{"compound": "SrMg₂As₂", "space_group": "I4/mmm", "method": "DFT (PBEsol)", "net magnetic moment [μB per atom]": 0.00}
{"compound": "LuBC", "space_group": "Cmcm", "method": "r²SCAN+rVV10", "net magnetic moment [μB per atom]": 0.00}
{"compound": "LiMgIn₄", "space_group": "P4/mmm", "method": "r2SCAN meta-GGA", "net magnetic moment [μB per atom]": 0.00}
{"compound": "antimony selenoiodide (SbSeI)", "space_group": "Pnma", "method": "a fit to the RPA's screening (on r²SCAN's bands)", "inverse range of the screening [Å⁻¹]": 1.18}
{"compound": "SrAu2Al", "space_group": "P63/mmc", "method": "r²SCAN+rVV10", "volume [Å³ per atom]": 23.2}
{"compound": "CaBiO₂Br", "space_group": "I4mm", "method": "r²SCAN+rVV10", "formation energy [eV per atom]": -2.16}
{"compound": "silver metavanadate (AgVO₃)", "space_group": "R3c", "method": "r2SCAN meta-GGA", "electronic permittivity": 6.94, "lowest optical vibration at Γ [cm⁻¹]": 80, "highest vibration at Γ, with the longitudinal shift [cm⁻¹]": 886, "mean frequency of the polar vibrations [cm⁻¹]": 195}
{"compound": "SrPdH₂", "space_group": "P4/mmm", "method": "r2SCAN meta-GGA", "net magnetic moment [μB per atom]": 0.00}